Calculated properties

compound, symmetry, system, method, remark, result
antiparallel bilayer of ZrSe2 with its upper layer shifted 5/12 of the cell's long diagonal from AbC CbA stacking, -, "at -2% biaxial strain, sites lettered from the bottom, anions in capitals, AbC AcB is at 1/3", r2SCAN+rVV10, not checked against measurements, total energy relative to the AbC AcB stacking 7.08 meV per unit cell; d_int (distance between the layers' facing atomic planes) 3.204 angstrom; change in electrostatic potential from the bottom vacuum to the top vacuum 53.2 mV
the gas-phase dissociative electron attachment e⁻ + C2H4 → CH2⁻ + CH2, -, parent molecule: ethylene, CCSD(T)//ωB97X-D3(BJ), not checked against measurements, thermochemical threshold at 0 K 6.77 eV
InGaZnO4, P2/m, "F on O's site next to interstitial F, with its cations ordered, in its lowest form at each charge", DD-r2SCAN, the supercell may bias an open shell's anisotropy; not checked against measurements, "strain derivative of the defect formation energy, dE_f/dε, for biaxial tension in the (001) plane, q = +2, E_F at the VBM -107 meV/%; strain sensitivity of the charged-state formation energy at the VBM, q = +2, uniaxial tensile stress along [100], signed per unit tensile strain -45 meV/%"
"antipolar Pbca phase of HfO₂ with 3.12% of the cations replaced by Y, another 3.12% by Gd and 1.56% of the O atoms removed for charge compensation", -, "zero pressure, one Hf₃₀YGdO₆₃ SQS", r2SCAN+rVV10, -, effective CN of O 3.4; average length of bonds to O 2.135 angstrom
"(1,5-cyclooctadiene)dimethylplatinum adsorbed on bare Cu(111)", -, "coverage 1.14 per nm², intact", r2SCAN+rVV10, -, "deformation energy of the substrate 0.02 eV; adsorbate deformation energy 0.16 eV; interaction energy (E_int) of the distorted fragments, adsorbate and surface -1.25 eV; E_ads,nl (nonlocal dispersion part of the adsorption energy) -0.79 eV"
Mo(CO)* → Mo* + CO* on the Mo(321) surface, -, -, r2SCAN+rVV10//rev-vdW-DF2, this method puts whole depositions too far uphill, ΔE_rxn (species adsorbed separately) 0.35 eV
"MFM capacitor at V = 0 (film: Pca21 Hf₀.₅Zr₀.₅O₂ (001), both electrodes: Ir (110))", -, "8 cation planes thick, ordered alloy, fcc Ir strained to fit the film, abrupt single-domain model, polarization counted from cubic fluorite, polarized from bottom to top, with one O vacancy in the outermost layer at the bottom interface, one per 79 Å², neutral cell", LDA on r2SCAN+rVV10 geometries, not checked against measurements, "uncorrected energy cost of creating a vacancy, taking O₂ at 0 K as the reference state 3.61 eV"
layer of atomic N on the Al-terminated θ-CuAl2(001) surface, -, N coverage of 5.5 atoms/nm², r2SCAN+rVV10 on rescaled rev-vdW-DF2 geometries, the same calculation in rev-vdW-DF2 missed its lab check on pure metals, "mean adsorption energy per N atom (N taken from gaseous NH3 minus 3/2 H2, negative if exothermic) -0.77 eV"
Ti(NH₂)Br₃* → Ti(NH)Br₃* + H* on N/Ti-terminated TiN(100), -, -, rev-vdW-DF2, this method missed its lab check, activation energy from the adsorbed reactant 1.33 eV
bare a-Al₂O₃ surface, -, "surface Al atom (bonded to 3 O, and to Cl of the adsorbate; 0.2 Å below the adsorbate-free surface's top heavy atom) beside reacted SiCl4 (split into Cl2Si (on O) and 2 × Cl (on Al)), adsorbate coverage of 0.90 per nm²", r2SCAN+rVV10, "one small patch, and a learned potential made the glass; other products may be lower", d_min(Al–O) 1.72 angstrom; max. Al-O bond distance 1.81 angstrom; Al(surface)-Cl(adsorbate) bond distance 2.13 angstrom
the reaction Ta(NH2)F3* → TaF3* + NH2* on N-terminated ε-TaN(10-11), -, -, harmonic transition-state theory on r2SCAN+rVV10//rev-vdW-DF2, the same calculation in rev-vdW-DF2 missed its lab check on barriers, "log10 of the rate constant of the forward reaction in s⁻¹ at 200 °C 5.6; log10 of the rate constant of the forward reaction in s⁻¹ at 300 °C 7.0; log10 of the rate constant of the forward reaction in s⁻¹ at 400 °C 7.9; log10 of the reverse rate coefficient in s⁻¹ per surface site at 300 °C, for unit coverages of the reacting species 4.0"
reactant complex of the gas-phase reaction RuCp2 + C6H5OH → Ru(OC6H5)Cp + CpH, -, "singlet; second reactant: a molecular model of a phenolic hydroxyl; surface modeled: an oxidised carbon mask, or a resist", ωB97X-D3(BJ), -, entropy change from the isolated reactants at 298 K and 1 bar -154.0 J/(mol K); Hirshfeld charge of the first reactant fragment 0.06 e
polar o-Hf₀.₅Zr₀.₅O₂ with 12.5% of the cations replaced by Y and 3.12% of the O sites left vacant as compensation, -, "fully relaxed, one Hf₁₄Zr₁₄Y₄O₆₂ special quasirandom structure (SQS), single-domain, x_1 along the long axis and x_3 along P, with P referenced to fluorite", DFT-LDA, not checked against measurements, C11 350 GPa; C22 394 GPa; C33 396 GPa; C23 143 GPa; C13 132 GPa; C12 159 GPa
Si-H bond oxidation by HO₂⁻ in water (Si cluster model Si(SiH₃)₂(OH)-H), -, "reactants plus 3 explicit H2O, etchant conc. 1 M, multistep oxidative route", DLPNO-CCSD(T)/CBS//B3LYP-D4 plus ωB97M-V/SMD solvation, this method missed its lab check, ΔG‡ at 25 °C (maximum rise in G from the reactants or any prior minimum) 52.2 kJ/mol; log10 of the Eyring rate constant per bond (s⁻¹) at 25 °C and 1 M etchant 3.7
"H atom transfer from adsorbed CHOH to the Si-terminated (112) surface of tetragonal MoSi₂, leaving COH*", -, -, harmonic transition-state theory on r2SCAN+rVV10//rev-vdW-DF2, the same calculation in rev-vdW-DF2 missed its lab check on barriers; the surface itself rearranges, log10 of the rate constant of the forward reaction in s⁻¹ at 200 °C 1.4; log10 of the rate constant of the forward reaction in s⁻¹ at 300 °C 3.5; log10 of the rate constant of the forward reaction in s⁻¹ at 400 °C 5.0
"fluorinated bixbyite In2O3(111), with 3.4 bridging F per nm², after replacing 0.6 O per nm² by 2 F each", -, 1.78 nm² cell, r2SCAN+rVV10, from a provisional projection, "F-In ICOHP (avg.), added F attached to 3 In -2.06 eV; avg. F-In bond order from ICOBI, added F on 3 In 0.22"
hcp Pb, P63/mmc, r2SCAN structure, PBEsol + Boltzmann transport with a constant mean free path, the same calculation in r2SCAN missed its lab check; a component's sign depends on the scattering that is assumed, "ordinary low-field Hall coefficient R_H for B ∥ a at 295 K (negative for electrons) 0.101 ×10⁻¹⁰ m³/C; 295 K low-field ordinary Hall coefficient (B along c, electrons negative, holes positive) 0.853 ×10⁻¹⁰ m³/C; orientationally averaged weak-field ordinary Hall coefficient at 295 K 0.352 ×10⁻¹⁰ m³/C"
aqueous cleavage of the Si-O bond of Si(CH3)3-OSi(OH)3 (a cluster model of a silylated oxide or low-k film) by HF, -, "with 3 extra explicit water molecules and 1 M etchant, via an associative route", ωB97M-V/SMD//B3LYP-D4, "this method missed its lab check; in ωB97M-V/SMD it lies below a neighboring minimum, so is no barrier from that side", Gibbs free energy of the first transition state (Si-F bond formation and 2 H transfers) relative to the separated reactants at 25 °C 100.9 kJ/mol; ΔG(separated reactants → TS2) for Si–O bond cleavage with 2 transfers of H at 25 °C 101.2 kJ/mol
HBr on unpassivated AlN(10-10), -, "molecular adsorbate, areal density 1.08 nm⁻²", rev-vdW-DF2//r2SCAN+rVV10, "not checked against measurements; at best metastable, as a reacted form is lower in r2SCAN+rVV10", "E_slab+ads − E_slab − E_ads,free -0.69 eV"
"[1-100](33-67) symmetric tilt GB (tilt axis, then GB plane) in hcp Ru", -, -, r2SCAN + Landauer transport, this method missed its lab check; may not be converged, area-normalized resistance 0.553 fΩ m²; mean reflection coefficient for electrons 48.6 %; Landauer conductance per unit cross-sectional area 0.8788 ×10¹⁵ S/m²
gaseous CF2CCHC(CF2)OH, -, 10 Pa in 100 Pa of N2, unimolecular rate theory on ωB97M(2)//PBE0-D3(BJ), the same calculation in ωB97M-V missed its lab check on main-group rates; faster routes may be missing, "log₁₀ k_uni,tot (s⁻¹), upper bound for one-step decomposition at T = 100 °C -30.6; log₁₀ k_uni,tot (s⁻¹), upper bound for one-step decomposition at T = 200 °C -20.6; log₁₀ k_uni,tot (s⁻¹), upper bound for one-step decomposition at T = 300 °C -14.1; log₁₀ k_uni,tot (s⁻¹), upper bound for one-step decomposition at T = 400 °C -9.5; lower-limit temperature for total one-step unimolecular decomposition at 0.01 s⁻¹ 665 °C"
wurtzite zinc oxide, #186, "Liᵢ, defects of charge +1 at 1 × 10²⁰ cm⁻³, no scattering by free electrons or holes", r2SCAN + T-matrix and Boltzmann transport, this method missed its lab check on dopants that give free carriers; the defect's scattering is probably a little low, mean defect scattering rate of 1.5 THz phonons 1.4 ns⁻¹; mean defect scattering rate of 2 THz phonons 5.8 ns⁻¹; mean defect scattering rate of 3 THz phonons 53 ns⁻¹; mean defect scattering rate of 4 THz phonons 64 ns⁻¹
pristine Ir(111), -, "Si atom (in C2H6Si; bonded to 2 C, and to 2 Ir of the surface) of the adsorbed product of the step SiMe3* → SiMe2* + Me* (earlier: SiMe3(NMe2) dissociates at its bond to NMe2), adsorbate coverage of 0.98 per nm²", PBEsol ΔSCF on r2SCAN+rVV10 geometries, "its lab check passed, but had no case like this; the product may have lower forms", Si 2p3/2 XPS peak position on a Fermi-referenced binding-energy scale calibrated with one measured line 99.30 eV
"hydroxylated monoclinic ZrO2(-111), with 4.5 bridging OH per nm²", -, "tetrakis(ethylmethylamido)hafnium adsorbed, 1.33 nm² cell", ωB97M-V//r2SCAN+rVV10, not checked against measurements; includes a rearrangement of the surface, E_ads of the molecule (negative = bound) -2.67 eV
amorphous In-Ga-Zn oxide (In:Ga:Zn = 5:1:6), -, "O atom (bonded to 2 In, 1 Ga and 1 Zn; 3.06 Å from the defect) at an O vacancy holding one H (charge +1; as H on metal; the missing O was bonded to 3 In; nearest metals In at 2.1 Å, In at 2.3 Å, In at 2.6 Å, In at 2.9 Å and In at 3.3 Å)", r2SCAN meta-GGA, "not checked against measurements; a learned potential made the glass; without the cell's charged background, about 0.2 eV higher per unit of positive charge; with the core hole its sign may differ", "O 1s XPS binding energy shift (initial-state approximation) referenced to the mean of all O sites in the defect-free film 0.48 eV; initial-state contribution to the O 1s binding energy shift, referenced to the same atom with no defect present 0.11 eV"
diamond cubic silicon, -, "Nᵢ-Oᵢ associate, charge -1, Cs symmetry, atom: the defect's O, with 2 Si as neighbours", r2SCAN meta-GGA, -, maximum eigenvalue of the atom's 3×3 on-site Hessian block (all other atoms frozen) 49.2 eV/Å²; middle eigenvalue of the on-site force-constant matrix with all other atoms held fixed 7.52 eV/Å²; minimum principal value of the onsite force-constant tensor Φ_ii (all other atoms clamped) 2.62 eV/Å²
amorphous ternary oxide containing indium and zinc in a mole ratio of 1 to 1, -, "In atom (with a share of the trapped electrons; neighbours O at 2.10, 2.17, 2.24, 2.37 and 2.49 Å; nearest metal In at 3.07 Å; 1.82 Å from the defect) at an O vacancy holding one H (charge -1; as H on metal; the missing O was bonded to 2 In and 1 Zn; nearest metals In at 1.6 Å, In at 1.8 Å, Zn at 2.3 Å, In at 3.2 Å and In at 3.3 Å)", r2SCAN meta-GGA, "such values missed their lab check, which had only other elements; a learned potential made the glass; the structure isn't a minimum in HSE06; it may ionize in a larger cell; metals trap two of the electrons, and in HSE06 such forms are almost never as stable as charge +1", C_Q(¹¹⁵In) -239 MHz; η (EFG) 0.77
amorphous ternary oxide containing gallium and zinc in a mole ratio of 5 to 1, -, "O atom (bonded to 3 Ga; 3.25 Å from the defect) at an O vacancy holding one H (charge -1; as H on metal; the missing O was bonded to 2 Ga and 2 Zn; nearest metals Ga at 1.4 Å, Ga at 1.7 Å, Ga at 2.1 Å, Ga at 3.0 Å and Ga at 3.6 Å)", r2SCAN meta-GGA, "not checked against measurements; a learned potential made the glass; metals trap two of the electrons, and in HSE06 such forms are almost never as stable as charge +1; without the cell's charged background, about 0.2 eV higher per unit of positive charge; with the core hole its sign may differ", "O 1s XPS binding energy shift (initial-state approximation) referenced to the mean of all O sites in the defect-free film -0.69 eV; initial-state contribution to the O 1s binding energy shift, referenced to the same atom with no defect present -0.60 eV"
amorphous SiO₂ with 4.1 OH/nm², -, "dichlorobis(cyclopentadienyl)hafnium adsorbed, cell footprint 1.45 nm²", transition-state theory on r2SCAN+rVV10, not checked against measurements; one patch of a glass that a learned potential made; the reference surface relaxed to a lower form; the slab has a lower form, "Arrhenius activation energy E_a,des for desorption of the intact molecule, T = 250 °C 1.21 eV; log10 of the pre-exponential for desorption of the adsorbed molecule without reaction, in s⁻¹, at 250 °C 18.4; lg(k_des/s⁻¹), molecular desorption, T = 150 °C 4.0; lg(k_des/s⁻¹), molecular desorption, T = 250 °C 6.7; lg(k_des/s⁻¹), molecular desorption, T = 350 °C 8.6; lg(k_des/s⁻¹), molecular desorption, T = 450 °C 9.9"
a free-standing (011) film of 8 cation layers cut from polar orthorhombic (Pca21) HfO2, -, "polar axis c, with 4 H2O taken up on each face per 37 Å² cell", r2SCAN+rVV10, not checked against measurements, mean bond distance to the cations for 3-coordinate OH on the positively polarised face 2.24 angstrom; average Bader charge of OH coordinated to 3 cations on the positively polarized surface -0.68 e; mean Bader charge of H2O bound to no cations (at the polarization's positive face) 0.00 e; average M–H₂O bond length for H₂O attached to 1 metal center at the P+ surface 2.31 angstrom; mean Bader charge of H₂O ligands bound to 1 cation on the face at the positive end of the polarization 0.00 e
SiCl₂CH₃(a) → CH₃(a) + SiCl₂(a) at the Si-terminated TaSi₂(10-12) surface, -, -, optB88-vdW//rev-vdW-DF2, not checked against measurements, ΔE_rxn (species adsorbed separately) 0.15 eV
gas-phase ion-pair formation e⁻ + TiCp2Cl → TiCp2⁺ + Cl⁻ + e⁻, -, -, PBE0-D3(BJ)//ωB97X-D3(BJ), not checked against measurements, thermochemical threshold at 0 K 6.51 eV